Computed values

HSE06-D3(BJ)//r2SCAN+rVV10 predicts that the etch step (*Ge)SiCl3 + H2O(g) → *GeH + SiCl3(OH)(g) (H2O breaking the last Si-Ge back bond) on Ge(111) surface with each topmost Ge atom bonded to one H atom (1.25 nm² slab model) (remark: its k-points omit Γ, so the gap may be too wide) has an E_LUMO − E_vac of the slab (after the step, any gaseous product desorbed) of -3.05 eV.
HSE06-D3(BJ)//r2SCAN+rVV10 gives the reaction O-H* + Si2Cl6 → O-Si(SiCl3)Cl2* + HCl (first ligand exchange; SiCl3 = trichlorosilyl) on hydroxylated α-Al2O3(0001), with 5.1 terminal OH and 5.1 bridging OH per nm² (1.37 nm² cell) an E_LUMO of the reacted slab vs. vacuum (any gas-phase product removed) of -1.92 eV.